DFT results

Calculations on Cr2 Cu1 Ni1 O8 (P1̄, triclinic) with r²SCAN+U+rVV10 yield a shear modulus of 47 GPa and a Young's modulus of 117 GPa.
With r2SCAN meta-GGA, we obtain for the (10-11) surface of CaZn2F6 (P-31m) an ionization energy of 8.09 eV.